Within DFT (r2SCAN), interstitial Cu at the Lomer edge dislocation in Si (space group Fd-3m) (Burgers vector 1/2⟨110⟩, line along ⟨110⟩, glide plane (001), core structure: 5/7 ring, one defect per 15.4 Å of line) (remark: this method missed its lab check; the crystal between the cell's cores is strongly sheared) is found to have a binding energy to the dislocation (positive = attractive) at a Fermi level 0.21 eV above the VBM of 0.29 eV and a binding energy to the dislocation (positive = attractive) at a Fermi level 0.54 eV above the VBM of 0.48 eV.

O on C's site at the Si core of the basal 30° Shockley partial in SiC (space group P63mc) (4H polytype, Burgers vector 1/3⟨1-100⟩, line along ⟨11-20⟩, glide plane (0001), core structure: glide set, with its core atoms paired along the line, one defect per 12.3 Å of line) was studied in DFT (r2SCAN) (remark: this method missed its lab check in Si), where its binding energy to the dislocation (positive = attractive) for a mid-gap Fermi level, charge state +1 at the core and +2 in the bulk equals 0.63 eV, its dislocation binding energy of the defect with charge +2, positive if attractive equals 0.49 eV, its dislocation binding energy of the defect with charge +1, positive if attractive equals 1.03 eV and its dislocation binding energy of the defect with charge 0, positive if attractive equals 1.71 eV.

Si substituting for As at the As core of a 90° Shockley partial in GaAs (space group F4̄3m) (Burgers vector 1/6⟨112⟩, line along ⟨110⟩, glide plane (111), core structure: glide set, with the double-period reconstruction, one defect per 16.0 Å of line) was studied in HSE06 on r2SCAN geometries (remark: the same calculation in r2SCAN missed its lab check in Si; includes the potential of a charged line, which depends on the cell), where its binding energy to the dislocation (positive = attractive) at a Fermi level 0.25 eV above the VBM equals 0.94 eV and its binding energy to the dislocation (positive = attractive) at a Fermi level 1.11 eV above the VBM equals 0.94 eV.